Calculations on Al2Cu2NiIrAg2 (P-4m2) with PET-OMat-S (machine-learned potential) yield an elastic modulus C44 of 50.03 GPa, a Poisson's ratio from the Hill-averaged bulk and shear moduli of 0.386, an aggregate compressional wave velocity VP of 4.416 km s⁻¹, a transverse sound velocity vt of the polycrystalline aggregate of 1.900 km s⁻¹ and a ΘD (elastic) of 264.9 K.